Crystal & Case & Theory & Remark & ¹¹⁵In nuclear quadrupole coupling constant (C_Q) [MHz] \\
\hline
amorphous InGaZnO4 of low density (5.24 g/cm³) & In atom (bonded to 5 O at 2.02 to 2.38 Å), defect-free, quenched sample 3 & LAK on r2SCAN geometries & such values missed their lab check, which had only other elements; a learned potential made the glass & -367 \\